According to r²SCAN, AgPt2Se4 (Fd-3m, #227) has a real dielectric function ε1(633 nm) of 7.3 and an absorptive part ε2 of the complex permittivity for 633 nm light of 13.
According to r²SCAN, Ho5In3 (P63/mcm, #193) has a real dielectric function ε1(633 nm) of -2.3 and an absorptive part ε2 of the complex permittivity for 633 nm light of 20.
According to r²SCAN, Nb4PdTa5 (P4/mmm, #123) has a real dielectric function ε1(633 nm) of -7.4 and an absorptive part ε2 of the complex permittivity for 633 nm light of 18.
According to r²SCAN, Ba2GeIn2 (C2/m, #12) has a real dielectric function ε1(633 nm) of 3.4 and an absorptive part ε2 of the complex permittivity for 633 nm light of 14.
According to r²SCAN, Ag2Mg8Sn (Imm2, #44) has a real dielectric function ε1(633 nm) of -20 and an absorptive part ε2 of the complex permittivity for 633 nm light of 26.
According to r2SCAN+rVV10, AuGeSe3 (C2/m, #12) has a real dielectric function ε1(633 nm) of 7.0 and an absorptive part ε2 of the complex permittivity for 633 nm light of 11.
According to r²SCAN, La3CoGe (P21/m) has a real dielectric function ε1(633 nm) of 4.9 and an absorptive part ε2 of the complex permittivity for 633 nm light of 21.
According to r²SCAN, Co5Sc4Zr (P4/mmm, #123) has a real dielectric function ε1(633 nm) of 9.5 and an absorptive part ε2 of the complex permittivity for 633 nm light of 15.